Calculated properties

amorphous Si3N4 with 4.3 NH2 and 4.3 NH per nm², reaction [C6H4S]H* + RuO4 → [C6H4S]ORuO2(OH)* at a full inhibitor layer of benzenethiol (bound by PhSH + NH2* → C6H5S* + NH3; 3.4 per nm²), 1.16 nm² cell / r2SCAN+rVV10 (remark: one patch of a glass that a learned potential made; the slab has a lower form) / TS bond length of the reacting H–O pair 1.56 angstrom / TS bond length of the reacting C–O pair 1.80 angstrom / TS bond length of the reacting C–H pair 1.16 angstrom